Computed values

corundum (alumina), Y_{Al} defect, charge +1, spin 1/2, about C1 symmetry, nucleus: Al with 6 O at 1.84 to 1.96 Å, 1.94 Å from the atom with the most spin by HSE (remark: the isotropic part lacks core polarization) → isotropic ²⁷Al hyperfine coupling a -15.6 MHz, axial ²⁷Al hyperfine coupling b (A∥ = a + 2b) 1.65 MHz
wurtzite AlN (P63mc), interstitial C, charge +3, spin 1/2, about C3v symmetry, nucleus: Al with 4 N at 1.81 to 1.94 Å and 1 C at 2.24 Å, 2.24 Å from the atom with the most spin, mean of 3 alike by PBEsol on HSE06 geometries (remark: this charge is never the stable one; a lower, rearranged state exists; the isotropic part lacks core polarization) → isotropic ²⁷Al hyperfine coupling a 4.20 MHz, axial ²⁷Al hyperfine coupling b (A∥ = a + 2b) 0.42 MHz